Relaxed structures from a DFT study of these cases:
- H2 adsorbed on a full inhibitor layer of hexafluoroacetylacetone (enol) (bound by Hhfac → C5HO2F6* + ½ H2; 2.8 per nm²) on bare TiN(100)
- the reaction C5HF6O2* + H2 → Hhfac + H* at a full inhibitor layer of hexafluoroacetylacetone (enol) (bound by Hhfac → C5HO2F6* + ½ H2; 2.8 per nm²) on bare TiN(100)

They can include metastable forms and reference structures, such as a clean host or a free molecule. Learned potentials proposed many of the starting structures, and made any amorphous part.

A slab (C20F24H5N80O8Ti80, net moment 0.4 μB), relaxed in r2SCAN+rVV10 with the first 80 atoms held:
217
Lattice="13.3585 0 0 0 13.3585 0 0 0 27.5" pbc="T T F"
N 0 0 6
N 6.679 0 6
Ti 4.676 0.668 6
Ti 11.355 0.668 6
N 2.672 1.336 6
N 9.351 1.336 6
Ti 0.668 2.004 6
Ti 7.347 2.004 6
N 5.343 2.672 6
N 12.023 2.672 6
Ti 3.34 3.34 6
Ti 10.019 3.34 6
N 1.336 4.008 6
N 8.015 4.008 6
Ti 6.011 4.676 6
Ti 12.691 4.676 6
N 4.008 5.343 6
N 10.687 5.343 6
Ti 2.004 6.011 6
Ti 8.683 6.011 6
N 0 6.679 6
N 6.679 6.679 6
Ti 4.676 7.347 6
Ti 11.355 7.347 6
N 2.672 8.015 6
N 9.351 8.015 6
Ti 0.668 8.683 6
Ti 7.347 8.683 6
N 5.343 9.351 6
N 12.023 9.351 6
Ti 3.34 10.019 6
Ti 10.019 10.019 6
N 1.336 10.687 6
N 8.015 10.687 6
Ti 6.011 11.355 6
Ti 12.691 11.355 6
N 4.008 12.023 6
N 10.687 12.023 6
Ti 2.004 12.691 6
Ti 8.683 12.691 6
Ti 0 0 8.112
Ti 6.679 0 8.112
N 4.676 0.668 8.112
N 11.355 0.668 8.112
Ti 2.672 1.336 8.112
Ti 9.351 1.336 8.112
N 0.668 2.004 8.112
N 7.347 2.004 8.112
Ti 5.343 2.672 8.112
Ti 12.023 2.672 8.112
N 3.34 3.34 8.112
N 10.019 3.34 8.112
Ti 1.336 4.008 8.112
Ti 8.015 4.008 8.112
N 6.011 4.676 8.112
N 12.691 4.676 8.112
Ti 4.008 5.343 8.112
Ti 10.687 5.343 8.112
N 2.004 6.011 8.112
N 8.683 6.011 8.112
Ti 0 6.679 8.112
Ti 6.679 6.679 8.112
N 4.676 7.347 8.112
N 11.355 7.347 8.112
Ti 2.672 8.015 8.112
Ti 9.351 8.015 8.112
N 0.668 8.683 8.112
N 7.347 8.683 8.112
Ti 5.343 9.351 8.112
Ti 12.023 9.351 8.112
N 3.34 10.019 8.112
N 10.019 10.019 8.112
Ti 1.336 10.687 8.112
Ti 8.015 10.687 8.112
N 6.011 11.355 8.112
N 12.691 11.355 8.112
Ti 4.008 12.023 8.112
Ti 10.687 12.023 8.112
N 2.004 12.691 8.112
N 8.683 12.691 8.112
N 0.003 0.001 10.245
N 6.669 -0.001 10.237
Ti 4.688 0.673 10.248
Ti 11.328 0.67 10.221
Ti 0.697 1.997 10.209
Ti 7.339 1.995 10.239
N 12.017 2.667 10.238
Ti 3.348 3.311 10.227
Ti 9.98 3.336 10.224
N 1.339 4.009 10.243
Ti 6.03 4.64 10.235
Ti 12.681 4.67 10.215
N 10.687 5.339 10.236
Ti 2.006 6.017 10.223
Ti 8.692 5.996 10.217
N 0.004 6.685 10.236
N 6.674 6.67 10.247
Ti 11.357 7.348 10.217
Ti 4.659 7.375 10.217
N 9.347 8.015 10.237
Ti 0.699 8.699 10.222
Ti 7.333 8.686 10.21
N 12.031 9.353 10.237
Ti 3.336 10.02 10.239
Ti 10.018 10.029 10.225
N 8.004 10.692 10.244
Ti 5.981 11.367 10.238
Ti 12.713 11.351 10.21
N 10.683 12.024 10.242
Ti 2.037 12.681 10.237
Ti 8.651 12.714 10.21
N 2.681 1.329 10.273
N 9.343 1.336 10.259
N 5.346 2.668 10.28
N 8.014 4.002 10.277
N 4.016 5.339 10.25
N 2.673 8.016 10.264
N 5.339 9.356 10.257
N 1.343 10.694 10.267
N 4.008 12.025 10.284
Ti 13.355 0 12.23
Ti 12.006 2.665 12.219
Ti 4.002 5.349 12.233
Ti 0.003 6.681 12.222
Ti 6.691 6.676 12.232
Ti 9.36 8.024 12.227
Ti 12.01 9.357 12.225
Ti 8.024 10.674 12.234
Ti 10.685 12.024 12.236
N 4.672 0.666 12.327
N 11.375 0.658 12.339
N 0.641 2.007 12.299
N 7.333 2.002 12.31
N 10.057 3.333 12.29
N 3.336 3.371 12.295
Ti 1.298 4.013 12.257
N 6.016 4.7 12.347
N 12.684 4.68 12.328
Ti 10.708 5.369 12.265
N 1.997 5.992 12.345
N 8.689 6.033 12.329
N 4.69 7.314 12.315
N 0.646 8.672 12.309
N 7.368 8.669 12.315
N 3.338 10.016 12.285
N 6.022 11.353 12.308
N 12.671 11.363 12.332
N 1.987 12.708 12.334
N 8.68 12.665 12.306
Ti 2.679 1.336 12.447
Ti 9.334 1.314 12.429
N 11.361 7.363 12.354
Ti 2.667 8.013 12.44
Ti 5.338 9.33 12.404
N 10.017 10.021 12.382
Ti 1.326 10.68 12.441
Ti 5.365 2.674 12.517
Ti 8.048 4.01 12.458
Ti 3.995 12.003 12.509
Ti 6.671 13.332 12.46
H 6.7 13.243 14.187
O 9.348 1.233 14.323
O 2.646 1.654 14.329
O 8.456 3.912 14.349
O 5.419 9.402 14.302
O 5.312 2.802 14.413
O 2.66 8.073 14.352
O 1.299 10.588 14.355
O 4.026 11.936 14.448
F 0.731 3.932 14.605
F 10.847 5.572 14.556
C 2.501 2.53 15.261
C 9.322 3.932 15.294
F 0.191 1.951 15.352
F 8.063 9.283 15.385
C 9.77 1.542 15.486
C 1.082 2.922 15.546
C 4.835 3.252 15.52
F 9.012 6.287 15.492
C 5.765 9.758 15.474
F 10.708 12.742 15.528
C 9.881 5.292 15.584
C 2.62 8.281 15.606
C 1.305 10.359 15.604
F 4.12 6.461 15.713
C 4.386 11.781 15.659
F 6.726 7.627 15.796
F 0.149 12.42 15.815
C 3.502 3.24 15.904
F 6.452 4.94 15.889
C 9.878 2.841 15.961
C 6.908 8.933 16.031
C 5.256 10.827 16.183
C 10.178 0.344 16.321
C 1.976 9.327 16.256
C 5.863 3.863 16.449
C 3.247 7.173 16.441
F 12.479 10.614 16.415
C 0.332 11.226 16.393
F 2.623 13.188 16.383
F 4.649 0.588 16.556
C 3.891 12.839 16.638
F 6.836 2.982 16.732
F 0.867 3.472 16.73
F 10.56 5.404 16.713
H 3.228 3.811 16.779
H 10.428 3.016 16.875
F 2.303 6.306 16.88
F 9.125 13.151 16.945
H 5.553 10.933 17.215
F 11.09 0.654 17.252
F 7.117 9.104 17.334
H 1.957 9.317 17.338
F 3.886 7.639 17.523
F 5.328 4.268 17.611
F 0.703 11.416 17.662
F 3.941 12.417 17.912
